| crystal | symmetry | system | functional | result |
|---|---|---|---|---|
| LuGa3 | Pm-3m | - | PBE | lowest Γ-point phonon frequency excluding acoustic modes (imaginary reported as negative) 92.00 cm-1 |
| hexagonal ThRh2 intermetallic | P63/mmc, no. 194 | at 4.5 GPa | PET-OMat-S (machine-learned potential) | lowest Γ-point phonon frequency excluding acoustic modes (imaginary reported as negative) 70.00 cm-1 |
| TiPtSi | F-43m | - | PBEsol | lowest Γ-point phonon frequency excluding acoustic modes (imaginary reported as negative) 258.3 cm-1; one-third of the trace of the high-frequency dielectric tensor 17.94; directionally averaged long-wavelength refractive index 4.236; birefringence Δn (ne − no) 0.000 |
| orthorhombic SbTaF8 | Cmmm, no. 65 | - | PET-MAD-S 1.6+D3(BJ) (machine-learned potential) | lowest Γ-point phonon frequency excluding acoustic modes (imaginary reported as negative) -163.6 cm-1 |
| Hg4S3Te | Cm | - | Stillinger-Weber (force field) | lowest Γ-point phonon frequency excluding acoustic modes (imaginary reported as negative) 46.13 cm-1 |
| rhombohedral antimony sulfide | R-3m, no. 166 | - | vdW-DF2 | lowest Γ-point phonon frequency excluding acoustic modes (imaginary reported as negative) 48.06 cm-1 |
| orthorhombic ZnCdSeTe | Pmm2, no. 25 | - | BLYP+D3 | lowest Γ-point phonon frequency excluding acoustic modes (imaginary reported as negative) 37.42 cm-1 |
| rhombohedral zirconium tin sulfide ZrSn3S8 | R-3m, no. 166 | (0001)-plane biaxial strain: -0.75% | r2SCAN | lowest Γ-point phonon frequency excluding acoustic modes (imaginary reported as negative) 25.58 cm-1 |
| orthorhombic Al5NP4 | Imm2, no. 44 | - | PBE+D3 | lowest Γ-point phonon frequency excluding acoustic modes (imaginary reported as negative) 107.8 cm-1 |
| rhombohedral TiCdPAs | R3m, no. 160 | (0001)-plane biaxial strain: +2% | PET-MAD-S 1.6 (machine-learned potential) | lowest Γ-point phonon frequency excluding acoustic modes (imaginary reported as negative) 55.21 cm-1 |
| hexagonal aluminum arsenide | P63mc, no. 186 | constrained to the AlP lattice | PBEsol | lowest Γ-point phonon frequency excluding acoustic modes (imaginary reported as negative) 46.60 cm-1 |
| monoclinic AuB3O6 | C2, no. 5 | - | PBE | lowest Γ-point phonon frequency excluding acoustic modes (imaginary reported as negative) 127.3 cm-1 |
| rhombohedral gallium(II) sulfide | R-3m, no. 166 | - | PET-MAD-S 1.6+D3(BJ) (machine-learned potential) | lowest Γ-point phonon frequency excluding acoustic modes (imaginary reported as negative) 75.85 cm-1 |
| cubic cesium potassium chloride CsK3Cl4 | Pm-3m, no. 221 | (001)-plane biaxial strain: +0.8% | PBE | lowest Γ-point phonon frequency excluding acoustic modes (imaginary reported as negative) 34.28 cm-1 |
| orthorhombic TaCoNi2Al2 intermetallic | Amm2, no. 38 | - | EAM (force field) | lowest Γ-point phonon frequency excluding acoustic modes (imaginary reported as negative) -83.41 cm-1 |
| monoclinic lanthanum scandium gallium nitride LaSc5GaN7 | Cm, no. 8 | - | PET-OMat-S+D3(BJ) (machine-learned potential) | lowest Γ-point phonon frequency excluding acoustic modes (imaginary reported as negative) 92.67 cm-1 |
| Na2O | Fm-3m | +2.4% uniaxial strain along [111], other dimensions held | LDA | lowest Γ-point phonon frequency excluding acoustic modes (imaginary reported as negative) 243.8 cm-1; one-third of the trace of the high-frequency dielectric tensor 3.166; directionally averaged long-wavelength refractive index 1.779 |
| monoclinic TiW intermetallic | P21/m, no. 11 | - | r2SCAN | lowest Γ-point phonon frequency excluding acoustic modes (imaginary reported as negative) 134.9 cm-1 |
| rhombohedral sodium hexafluoroarsenate | - | - | PBEsol | lowest Γ-point phonon frequency excluding acoustic modes (imaginary reported as negative) 70.27 cm-1; one-third of the trace of the high-frequency dielectric tensor 1.881; directionally averaged long-wavelength refractive index 1.372; birefringence Δn (ne − no) -0.001 |
| indium monoselenide | - | freestanding sheet | PBEsol+D3(BJ) | lowest Γ-point phonon frequency excluding acoustic modes (imaginary reported as negative) 35.60 cm-1 |
| monoclinic HfMg4SiO8 | C2/m, no. 12 | - | PBE | lowest Γ-point phonon frequency excluding acoustic modes (imaginary reported as negative) 105.2 cm-1; one-third of the trace of the high-frequency dielectric tensor 3.359; directionally averaged long-wavelength refractive index 1.833 |
| tetragonal tantalum hafnium carbide TaHfC2 | P4/mmm, no. 123 | - | PET-OMat-S (machine-learned potential) | lowest Γ-point phonon frequency excluding acoustic modes (imaginary reported as negative) 159.1 cm-1 |
| rhombohedral scandium indium nitride ScInN2 | R-3m, no. 166 | - | PBE | lowest Γ-point phonon frequency excluding acoustic modes (imaginary reported as negative) 123.2 cm-1 |
| hexagonal MoY2N2O2 | P-6m2, no. 187 | - | MACE-MPA-0 (machine-learned potential) | lowest Γ-point phonon frequency excluding acoustic modes (imaginary reported as negative) -112.7 cm-1 |